Computed values

| Compound | Symmetry | System | Functional | Remark | Result |
|---|---|---|---|---|---|
| SrPd₂Al(010) slab | Pmmn, No. 59 | film 13.8 angstroms in thickness | mBEEF | - | workfunction 3.62 eV |
| Ti₂FeAl₃ | P6₃/mmc, No. 194 | - | SevenNet-l3i5 (machine-learned potential) | - | bulk elastic modulus 137 GPa |
| Ca₃MgIn₁₂ | P4/mmm, No. 123 | neutral point defect Caᵢ, 32-atom cell, μ_i = μ_i(pure element) | r2SCAN+SOC | - | ΔE_f 0.19 eV |
| NbNiAs | - | slab cut parallel to the (100) plane, approximately 9 Å thick, with Sb on the outermost As sites | HISS+SOC | - | calculated VBM–CBM gap 0.00 eV |
| ZrTiSe₄ | P2/m, No. 10 | point defect Al_Zr, 1 in every 4 substituted | r2SCAN+D3(BJ) | - | near-Fermi-level density of states (DOS, window half-width ≈ 0.4 eV) 0.209 states/eV per atom |
| Sc₂FeIr₅B₂ | P4/mbm, No. 127 | - | PBEsol | - | near-Fermi-level density of states (DOS, window half-width ≈ 0.4 eV) 0.425 states/eV per atom; spin polarization P close to the Fermi level -9.93 %; largest local spin magnetic moment μ_spin 3.112 Bohr magnetons |
| MnFe₃Ni₂ | C2/m, No. 12 | - | MACE-MPA-0 (machine-learned potential) | - | bulk elastic modulus 152 GPa |
| Cu2GeSe2Te | Imm2 | - | MACE-MPA-0 (machine-learned potential) | - | volume per atom 24.0 Å3/atom |
| SrPt₂CuSi₂ | P-3m1, No. 164 | point defect Ge_Si, 1 in every 8 substituted | HSE06 | - | near-Fermi-level density of states (DOS, window half-width ≈ 0.4 eV) 0.264 states/eV per atom |
| TaIrSi(110) slab | Pnma, No. 62 | film 6.5 angstroms in thickness | v2-sregTM | - | near-Fermi-level density of states (DOS, window half-width ≈ 0.2 eV) 0.618 states/eV per atom |
| MgPb₃S₃Se(010) slab | Cm, No. 8 | film 10.2 angstroms in thickness | r2SCAN+rVV10 | - | electron affinity χ 3.88 eV |
| Na2Lu2SO3 | C2 | - | PBEsol | doubtful: the cell's symmetry or starting geometry may have kept it from a lower structure | mixing enthalpy with respect to I41/amd NaLuO₂ and I41/amd NaLuS₂ 160.2 meV atom⁻¹ |